Simulation summary

According to r2SCAN meta-GGA, an H interstitial in amorphous In-Ga-Sn-Zn-O with atomic ratio In:Ga:Sn:Zn = 2:1:1:2 (realization no. 6 of the 145-atom cell, electron chemical potential at the CBM, atomic reference ½H$_{2}$) (remark: a learned potential made the glass; not checked against measurements) has a formation energy of the most favorable site in the +1 charge state of -1.66 eV and a formation energy at the energetically preferred site for net charge -1, taking only the hydride form for the -1 state of 1.00 eV.